Calculated properties

formula & symmetry & case & method & result \\
\hline
cubic Sr2InVO6 & #225 & - & DFT (PBEsol) & atomic volume 12.6 Å³/atom \\
monoclinic ordered Hf0.5Zr0.5Si & #14 & uniaxial strain ε = +3% along [001] & DFT (PBEsol) & a-axis length 6.417 Å; cell length b 6.826 Å; unit-cell edge length c 6.646 Å; density 7.855 g/cm³; mean NN distance 2.562 Å; smallest first-neighbour distance of hafnium 2.696 Å \\